Crystal, Space group, Case, Functional, Remark, Result
ScIr6Si4, P-6m2, "substitutional bismuth impurity at the silicon site (6-fold site), 1 out of 12", DFT (PBEsol), -, average DOS within approximately ±0.4 eV of the Fermi level 0.369 states/eV per atom
Mg2RhGa, P63/mmc, "substitutional lead impurity at the gallium site, 1 out of 8", optB88-vdW, -, average DOS within approximately ±0.4 eV of the Fermi level 0.505 states/eV per atom
BaLaNi2As2, P-3m1, "substitutional antimony impurity at the arsenic site, 1 out of 8", DFT (PBEsol), -, average DOS within approximately ±0.4 eV of the Fermi level 0.669 states/eV per atom
Sc2SnO2, I4/mmm, -, TPSS, -, average DOS within approximately ±0.4 eV of the Fermi level 0.159 states/eV per atom
TaFeIr6, Pmma, -, DFT (r2SCAN), not the ground state, average DOS within approximately ±0.4 eV of the Fermi level 0.635 states/eV per atom; spin polarisation of the electronic states near the Fermi level 17.11 %; max. atomic spin moment m_s 3.326 μB
gold, Fm-3m, "substitutional indium, 1 out of 27", r2SCAN+SOC, doubtful, average DOS within approximately ±0.4 eV of the Fermi level 0.262 states/eV per atom
TiAu2, I4/mmm, "substitutional magnesium impurity at the gold site, 5.56% Mg doping", OFR2, -, average DOS within approximately ±0.4 eV of the Fermi level 0.607 states/eV per atom; spin polarisation of the electronic states near the Fermi level 41.13 %; total spin magnetic moment of the cell 4.726 μB; max. atomic spin moment m_s 0.444 μB
Mn4Co2SiGe, P-4m2, -, DFT (PBEsol), -, average DOS within approximately ±0.4 eV of the Fermi level 0.746 states/eV per atom; spin polarisation of the electronic states near the Fermi level 66.07 %; max. atomic spin moment m_s 2.677 μB
ScPt5As, P4/mmm, -, DFT (r2SCAN), "doubtful: the average over energy may be far from the value at the Fermi level itself, and can even change the other way", average DOS within approximately ±0.4 eV of the Fermi level 0.244 states/eV per atom
MgTl2CoF6, Fm-3m, "Cu substituting for Co, 1 in 4", DFT (r2SCAN), -, average DOS within approximately ±0.4 eV of the Fermi level 0.269 states/eV per atom; spin polarisation of the electronic states near the Fermi level -100 %; total spin magnetic moment of the cell 10 μB; max. atomic spin moment m_s 2.777 μB
Mn3FePdNi5, Pmm2, -, DFT (r2SCAN), doubtful: it relaxed to a cell whose proportions differ from the given one's by over 8%, average DOS within approximately ±0.4 eV of the Fermi level 0.658 states/eV per atom; spin polarisation of the electronic states near the Fermi level -48.62 %; modulus of rigidity (Hill average) 67.17 GPa; polycrystalline Young's modulus (Hill) 177.5 GPa; highest zone-center phonon frequency of the computed cell 279.6 cm-1; max. atomic spin moment m_s 3.771 μB
ZrTiMoPd, F-43m, "neutral titanium vacancy defect, simulation box of 32 atoms", TM, -, average DOS within approximately ±0.4 eV of the Fermi level 0.718 states/eV per atom
Zr3Ti3Au2, Pmm2, -, hybrid DFT (HSE06), -, average DOS within approximately ±0.4 eV of the Fermi level 0.657 states/eV per atom
molybdenum diphosphide, Cmc21, "substitutional arsenic impurity at the phosphorus site (5-fold site), 4.17% As doping", DFT (PBEsol), -, average DOS within approximately ±0.4 eV of the Fermi level 0.176 states/eV per atom
MnFe2Ga3, Cmmm, "substitutional cobalt impurity at the iron site, 1 out of 12", DFT (PBEsol), -, average DOS within approximately ±0.4 eV of the Fermi level 0.707 states/eV per atom; spin polarisation of the electronic states near the Fermi level 2.61 %; total spin magnetic moment of the cell 1.398 μB; max. atomic spin moment m_s 2.603 μB
HfZr2CrN4, I-4m2, "neutral zirconium-on-hafnium antisite, simulation box of 32 atoms", revTPSS, -, average DOS within approximately ±0.4 eV of the Fermi level 0.367 states/eV per atom; spin polarisation of the electronic states near the Fermi level 29.21 %; total spin magnetic moment of the cell 11.91 μB; max. atomic spin moment m_s 2.913 μB
Sr2RuRhGe2, P-4m2, -, r2SCAN+D3(BJ)-ATM, -, average DOS within approximately ±0.4 eV of the Fermi level 0.495 states/eV per atom
TaW3S4Se4, Imm2, "neutral W vacancy (next to 4 S and 2 Se), 24-atom cell", rev-vdW-DF2, -, average DOS within approximately ±0.4 eV of the Fermi level 0.234 states/eV per atom
PdAgF4, C2/c, "substitutional oxygen impurity at the fluorine site (2-fold site), 1 out of 16", DFT (r2SCAN), -, average DOS within approximately ±0.4 eV of the Fermi level 0.398 states/eV per atom
TiAl2, Cmmm, -, DFT (PBEsol), -, average DOS within approximately ±0.4 eV of the Fermi level 0.490 states/eV per atom
HfZrNbN3, P-6m2, "neutral zirconium vacancy defect, simulation box of 48 atoms", DFT (r2SCAN), -, average DOS within approximately ±0.4 eV of the Fermi level 0.275 states/eV per atom
Zr4NiGe, I422, -, hybrid DFT (HSE06), -, average DOS within approximately ±0.4 eV of the Fermi level 0.824 states/eV per atom
La8Ge5Sn, I-4, -, hybrid DFT (HSE06), -, average DOS within approximately ±0.4 eV of the Fermi level 0.314 states/eV per atom
Ca5SbP2, I4/mcm, "neutral interstitial calcium, simulation box of 32 atoms", r2SCAN+D3(BJ), -, average DOS within approximately ±0.4 eV of the Fermi level 0.224 states/eV per atom
Hf5Al2N3, R-3m, -, DFT (PBEsol), -, average DOS within approximately ±0.4 eV of the Fermi level 0.343 states/eV per atom
SrAu10Zn2, P-1, "neutral Zn-on-Au antisite (14-fold site), 26-atom cell", DFT (r2SCAN), -, average DOS within approximately ±0.4 eV of the Fermi level 0.271 states/eV per atom
Sc2Co4MgZn, Amm2, -, hybrid DFT (HSE06), -, average DOS within approximately ±0.4 eV of the Fermi level 0.408 states/eV per atom
Ag7Al3, P1, -, DFT (PBEsol), -, average DOS within approximately ±0.4 eV of the Fermi level 0.259 states/eV per atom
Sc12TiIn3, P4/mmm, "neutral O interstitial, 32-atom cell", hybrid DFT (HSE06), -, average DOS within approximately ±0.4 eV of the Fermi level 0.996 states/eV per atom
Mg2VO4, Fd-3m, "C substituting for O, 1 in 16", hybrid DFT (HSE06), -, average DOS within approximately ±0.4 eV of the Fermi level 0.000 states/eV per atom; total spin magnetic moment of the cell 2 μB; max. atomic spin moment m_s 0.814 μB
RuBiPb, Fdd2, -, HISS, -, average DOS within approximately ±0.4 eV of the Fermi level 0.416 states/eV per atom
NbPt6Sn, P4/mmm, "neutral platinum-on-tin antisite, simulation box of 32 atoms", DFT (PBEsol), -, average DOS within approximately ±0.4 eV of the Fermi level 0.566 states/eV per atom